Q: What does RPBE//rev-vdW-DF2 give for Mo(N(CH3)2)4 adsorbed on Mo(321) precovered with 3.0 N(CH3)2 per nm² (1.67 nm² surface supercell) (remark: the same calculation in rev-vdW-DF2 missed its lab check on clean surfaces; an adsorbed state may be short-lived)?
A: The weakening of adsorption relative to the clean surface (positive if weaker) is 3.88 eV.

Q: What does DFT (r2SCAN) give for the Ge(C)-Mg(C) complex in cubic diamond (carbon) (total spin moment of 1 μB in the +1 charge state and 0 μB in the 0 charge state) (remark: it has rearranged away from the named sites)?
A: The offset ΔQ of the potential energy curve minima for charge states +1 and 0 is 0.21 amu^½ Å and the largest atomic displacement between the +1 and 0 charge states is 0.03 angstrom.

Q: What does PBEsol ΔSCF on r2SCAN+rVV10 geometries give for a surface W atom (bonded to 10 W, and to Sn of the adsorbate; level with the adsorbate-free surface's top heavy atom; one of 2 alike) beside reacted SnCl4 (split into Sn (on W) and 4 × Cl (on W)) on bare W(110) surface (adsorption density 0.88 nm⁻²) (remark: its lab check passed, but had no case like this; other products may be lower)?
A: The EB(W 4f7/2) (EF = 0, calibrated to one experimental line) is 31.05 eV and the W 4f7/2 core-level shift with respect to the substrate line is -0.34 eV.

Q: What does harmonic transition-state theory on r2SCAN+rVV10//rev-vdW-DF2 give for N2H4* → NH2NH* + H* on Ru(10-15) at a DMBD precoverage of 1.2 nm⁻² (1.69 nm² cell, dmbd: 2,3-dimethylbutadiene) (remark: the same calculation in rev-vdW-DF2 missed its lab check on clean surfaces' barriers)?
A: The log10 of the forward rate constant in s⁻¹ at 200 °C is 8.0, the log10 of the forward rate constant in s⁻¹ at 300 °C is 8.9, the log10 of the forward rate constant in s⁻¹ at 400 °C is 9.6 and the log10 kb (s⁻¹ per site, unit coverages) at 300 °C is 2.9.